Simulation summary

Compound  Symmetry  Case  Method  Result
dicobalt germanide (Co₂Ge)  -  (100) slab, ~7 Å thick, outermost Co replaced by Pt  PBEsol+DMFT  largest lasting moment of a d shell in the paramagnet 1.021 μB; largest instantaneous moment of a d shell 1.639 μB; mass enhancement of the quasiparticles 2.025
AgCa₂NRh  #123  -  DFT (r2SCAN)  lattice constant a 5.020 Å; lattice constant c 3.795 Å